DFT results

ilmenite-type LiTaO3 [R-3]
functional: DFT-PBE
highest zone-centre vibration of the computed cell: 762.2 cm⁻¹

zinc-blende Si0.5Ge0.5
functional: GFN1-xTB (tight binding)
highest zone-centre vibration of the computed cell: 332.3 cm⁻¹
energy of mixing from Ge and Si in the Fd-3m structure: -50.40 meV/atom